Calculated properties

Q: What does HSE give for RbIBr4 (C2/c)?
A: The calculated band gap is 2.85 eV.

Task: estimate the r²SCAN result for TiCr2Mn3 (P4/mmm, no. 123).
Answer: shear modulus 65.1 GPa, Young's modulus 154 GPa, Poisson ratio 0.18, density 6.17 g/cm³, hydrostatic bulk modulus 80.0 GPa and universal anisotropy index 0.57

Q: What does r2SCAN+rVV10 give for KYSnBr6 (P-31c, no. 163)?
A: The volume is 36.1 Å³/atom.

Task: estimate the r²SCAN result for BaLaCu2Si2 (P-3m1).
Answer: field gradient Vzz (Si) -1.40 ×10²¹ V/m² and field gradient's asymmetry (Si) 0.00

Task: estimate the r2SCAN+rVV10 result for C17H8Br2O3 (C2/c).
Answer: distance to the next valence band 0.20 eV

Task: estimate the r2SCAN with spin–orbit coupling result for K6BrCl5 (C2/m, no. 12).
Answer: valence split off energy 0.30 eV, valence spin splitting 0.00 meV, valence spin splitting coefficient α 0.00 eV Å, conduction spin splitting 0.00 meV and conduction spin splitting coefficient α 0.00 eV Å

Q: What does r²SCAN give for Sc4Ir3Zn (I4/mmm)?
A: The unscreened plasma energy of free electrons is 3.75 eV, the least unscreened plasma energy over polarisations is 3.64 eV, the lowest plasmon is 13.51 eV, the plasmonic quality −ε1/ε2 at 633 nm is 0.53, the sunlight absorbed by an opaque piece is 42 % and the daylight through a 10 nm film is 43 %.

Q: What does r²SCAN give for Sc8PTe3S3 (R-3m, no. 166)?
A: The nearest neighbours (Sc–S) is 2.55 Å, the nearest neighbours (Sc–P) is 2.58 Å and the nearest neighbours (Sc–Te) is 2.93 Å.

Q: What does r²SCAN give for Cu2AuGa (Pmmn, no. 59)?
A: The states at the Fermi level per eV per atom of its element (Cu 3d) is 0.11, the states at the Fermi level per eV per atom of its element (Au 5d) is 0.10, the states at the Fermi level per eV per atom of its element (Ga 4s) is 0.11 and the states at the Fermi level per eV per atom of its element (Ga 4p) is 0.44.

Task: estimate the r2SCAN+U+rVV10 result for Fe(OH)Br (C2/m, no. 12).
Answer: electrons per atom (filled shells, Fe 3d) 6.2, band centre from the valence band top (filled shells, Fe 3d) -3.29 eV, electrons per atom (filled shells, O 2p) 5.2, band centre from the valence band top (filled shells, O 2p) -4.61 eV, electrons per atom (filled shells, H 1s) 0.3 and band centre from the valence band top (filled shells, H 1s) -7.09 eV

Q: What does r2SCAN+U give for Y2ZnMnO6 (P2_1/c, no. 14)?
A: The electron density of states mass is 2.1 m_e, the effective density of conduction states at 300 K is 7.6e+19 per cm³, the distance to the next conduction band of its spin is 0.00 eV, the distance to the conduction bottom of the other spin is 0.95 eV, the hole mass is 5.9 m_e and the hole density of states mass is 6.3 m_e.

Task: estimate the r²SCAN result for Sc4Pt2AgGa (R-3m).
Answer: mean Bader basin volume (Sc) 10.9 Å³, mean Bader basin volume (Pt) 29.4 Å³, mean Bader basin volume (Ag) 22.9 Å³ and mean Bader basin volume (Ga) 22.1 Å³